Computed values

* Ti6O (Cmmm): HSE12 calculated energy gap 0.00 eV
* AuO (P42/mmc): DFT-LDA formation enthalpy -0.11 eV per atom
* In4AlPAs4 (Imm2), at 4.5 GPa: r2SCAN meta-GGA lowest q = 0 optical phonon frequency ν_opt (minus sign if imaginary) 42.28 cm⁻¹
* rhombohedral Zr2InC (R3m): PET-OMAD-S (machine-learned potential) bulk modulus 110 GPa [experiment: Zr2InC (MAX 211): bulk modulus 127 GPa (anvil cell compression)]
* rhombohedral Zr3N (R-3c): rSCAN density of states within about 0.2 eV of the Fermi energy 0.761 states/eV per atom
* HfTiSi (P-62m): BLYP atomic volume 17.9 A^3/atom
* orthorhombic Sr2Ni2Si5Ge (Amm2), 2 GPa: BEEF-vdW calculated energy gap 0.00 eV
* BaSiO3 (R-3m), -4.5% uniaxial strain along [1-100]: PET-MAD-S 1.6 (machine-learned potential) atomic volume 11.6 A^3/atom
* rhombohedral LaAuO2 (R-3m), 12 GPa: DFT-LDA mean electronic dielectric constant ε_∞ 5.497, mean long-wavelength refractive index 2.345, refractive index difference n_e − n_o -0.082
* hexagonal TaSnSe2 (P-6m2): HSE12s calculated energy gap 0.00 eV
* CaCu5 (F-43m): rSCAN density of states within about 0.2 eV of the Fermi energy 0.482 states/eV per atom
* ZrVRu2 (P4/mmm): r2SCAN meta-GGA density of states within about 0.2 eV of the Fermi energy 0.917 states/eV per atom, average band velocity magnitude at E_F 3.403 10⁵ m/s, electron spin polarization in an energy window around E_F 72.90 %, largest local spin magnetic moment μ_spin 1.319 Bohr magnetons
* beta-beryllium monoxide, ε_[100] = +4.5%, uniaxial: MACE-MPA-0+D3(BJ) (machine-learned potential) E(ε) − E(0) 12.26 meV atom⁻¹, stress along the uniaxial loading direction (positive for tension) 12.23 GPa
* cubic BaSrAuAs (F-43m): PBEsol+D3(BJ) average electron effective mass 0.10 m₀
* Mg2PbSiAs4 (I-4): r2SCAN meta-GGA formation enthalpy -0.35 eV per atom
* MgHg3SeTe3 (Amm2): AM05 formation enthalpy -0.37 eV per atom
* Ba2ScTiO6 (Fm-3m), on the lattice of Ba2ScSnO6: TM calculated energy gap 0.00 eV
* PbMgZn2Se2Te2 (Cm): PET-OMat-S (machine-learned potential) lowest q = 0 optical phonon frequency ν_opt (minus sign if imaginary) 37.22 cm⁻¹
* cubic NiAl2 (Fm-3m): HSE06 hybrid DFT highest Γ-point phonon frequency of the simulation cell 331.6 cm⁻¹
* In3Ga2P4As (Imm2), -1.5% biaxial strain in the (001) plane: HSE06 hybrid DFT (remark: without LO-TO splitting) highest optical phonon frequency at Γ 365 cm⁻¹
* rhombohedral CaLa2ZrO6 (R-3): SG4 bulk modulus 99 GPa
* monoclinic Sr5CaO6 (C2/m): mBEEF atomic volume 17.0 A^3/atom
* Ga5P3Sb2 (I-4m2): PET-OMat-S (machine-learned potential) atomic volume 24.3 A^3/atom
* monoclinic CuAg3In2 (P2/m): DFT-LDA atomic volume 16.8 A^3/atom
* tetragonal Ti8Mo2NiPt (I4/mmm): HSE03 density of states within about 0.4 eV of the Fermi energy 1.082 states/eV per atom
* trigonal TiMoN (P31m): GGA-PBEsol ρ(300 K) 43.1 uOhm cm
* cubic ordered BaS0.75Se0.25 (Pm-3m): r2SCAN meta-GGA (remark: without LO-TO splitting) highest optical phonon frequency at Γ 165 cm⁻¹
* monoclinic LiCuP2 (C2/m), in the unit cell of LiAuP2: DFT-LDA calculated energy gap 0.00 eV
* monoclinic Li2MoOF5 (Cm): WC calculated energy gap 1.11 eV
* rhombohedral CsRb2PF6 (R3): revTPSS (remark: doubtful: it includes the strain energy of another functional's geometry) formation enthalpy -2.45 eV per atom
* hexagonal BaZnGe (P-6m2): PET-OMat-S (machine-learned potential) bulk modulus 38 GPa
* trigonal Ba3Au2Zn2As4 (P-3m1), ε_[1-100] = +3%, uniaxial: r2SCAN meta-GGA lowest q = 0 optical phonon frequency ν_opt (minus sign if imaginary) 33.82 cm⁻¹